Computed values

We ran r²SCAN+rVV10 on a (001)-oriented surface of monoclinic LaCoN$_{3}$ (lanthanum cobalt nitride) (C2/m) (remark: about 1.4 eV less on a face of like energy) and found that its semilocal electron affinity is 4.06 eV and its semilocal ionisation energy is 4.72 eV. We ran r²SCAN+rVV10 on orthorhombic ordered HgTe$_{0.8}$S$_{0.2}$ (Imm2) and found that its energy of formation is -0.16 eV/atom. We ran DFT-r2SCAN on a neutral Ni-site vacancy in hexagonal SrNi$_{2}$Ge (strontium nickel germanide) (P6$_{3}$/mmc) (at the Ni-rich extreme) and found that its defect formation energy is 0.55 eV. When tetragonal Hf$_{2}$TiO$_{6}$ (hafnium titanium oxide) (P4$_{2}$/mnm) is calculated with DFT-HSE06, the calculated least direct gap is 4.41 eV, the calculated band gap with spin-orbit coupling is 4.35 eV, the density is 7.84 g/cm³ and the energy above competing phases is 52 meV/atom.